LDA run on CuNiSr2As2 (P-6m2), neutral As vacancy (V_As) (next to 3 Ni), supercell of 24 atoms (remark: doubtful) finished: density of states within about 0.4 eV of the Fermi level = 0.474 states/eV per atom
LDA run on ZnGeAs2 (zinc germanium diarsenide) (P-4m2), Al substituting for Ge (Al_Ge), 1 of 8 replaced finished: density of states within about 0.4 eV of the Fermi level = 0.224 states/eV per atom
HSE06 run on Mg2Cu3Zn (P63/mmc), neutral Zn-on-Mg antisite, 36-atom cell finished: density of states within about 0.4 eV of the Fermi level = 0.290 states/eV per atom
PBEsol run on TiHf5N6 (P-6m2) finished: density of states within about 0.4 eV of the Fermi level = 0.251 states/eV per atom